Computed values

compound & case & theory & remark & result \\
\hline
Ru/Si-terminated CsCl-structured RuSi(110) with adsorbed cyclo[C(CH$_{2}$CH$_{3}$)(SiH$_{3}$)CHCHCHCH] & - & optB88-vdW//rev-vdW-DF2 & the same calculation in rev-vdW-DF2 missed its lab check & adsorption energy (negative values indicate binding) -2.17 eV; formation energy (gas-phase references: CH$_{4}$, SiH$_{4}$, H$_{2}$) 5.01 eV \\
gas-phase oxidative-addition pathway from Pt(CH$_{3}$)$_{2}$ + CH$_{3}$OH to PtH(CH$_{3}$O)(CH$_{3}$)$_{2}$ & - & ωB97M-V//ωB97X-D3(BJ) & - & Eckart tunnelling correction κ for the highest-energy TS at 100 °C 1.8; Eckart tunnelling correction κ for the highest-energy TS at 200 °C 1.4; Eckart tunnelling correction κ for the highest-energy TS at 300 °C 1.3; Eckart tunnelling correction κ for the highest-energy TS at 400 °C 1.2 \\
amorphous InGaZnO4 (cooled at 3 K/ps) & O atom (bonded to 1 In, 1 Ga and 1 Zn at 1.83 to 2.15 Å), defect-free, quenched sample 7 & r2SCAN & such values missed their lab check; a learned potential made the glass & C_Q(¹⁷O) 4.27 MHz; asymmetry parameter of the nuclear quadrupole interaction 0.50 \\
dissociative electron attachment to gas-phase HO$_{2}$ yielding O$_{2}$⁻ + H & parent molecule: hydroperoxyl radical & CCSD(T)//ωB97X-D3(BJ) & not checked against measurements & thermodynamic threshold (T = 0 K) 1.65 eV \\
aqueous half-reaction [SnCl3(OH)(H2O)2] + 2 e⁻ ⇌ [SnCl3(OH)]²⁻ + 2 H2O & - & ωB97M-V/SMD//B3LYP-D4 with 12 explicit outer waters & the method's mean absolute error on like measurements is 0.19 V; a species often fell apart among outer waters & standard reduction potential vs. SHE -0.10 V \\
bare Pt(111) & one impact of a neutral 4 eV Xe atom, incident at 45° from the normal, on a line that passes 0.97 Å from Pt at the top and 1.34 Å from Pt at the top, slab at 0 K, depths below the host's highest atom, negative above it & r²SCAN molecular dynamics & one trajectory, not a mean & distance from the impinging particle to its closest neighbor after 1.3 fs of simulation time 4.43 angstrom; distance from the impinging particle to its closest neighbor after 27.2 fs of simulation time 3.90 angstrom; distance from the impinging particle to its closest neighbor after 53.6 fs of simulation time 3.39 angstrom; distance from the impinging particle to its closest neighbor after 80.1 fs of simulation time 2.93 angstrom; distance from the impinging particle to its closest neighbor after 107.2 fs of simulation time 2.57 angstrom; distance from the impinging particle to its closest neighbor after 136.8 fs of simulation time 2.50 angstrom \\
clean GaN(11$\bar{2}$0) surface & reaction Al (adatom) + Ga (top layer) → Al (top layer) + Ga (adatom) (incorporation of an adatom), 1.14 nm² simulation cell & RPBE//r²SCAN+rVV10 & not checked against measurements; includes a rearrangement of the surface & reaction energy for incorporation (negative = exothermic) -1.70 eV \\
wurtzite Al0.67Sc0.33N with Lu on 8.33% of the cation sites & stress-free, one quasi-random Al28Sc16Lu4N48 cell, uniform polarization reversal through the layered hexagonal structure & LDA & not checked against measurements & energy barrier for polarization reversal 38.5 meV per formula unit; energy of the switched state referenced to the as-built state, dopants staying on the same sites 3.1 meV per formula unit; P$_{s}$ = ΔP/2 along the c axis 98.2 μC/cm2 \\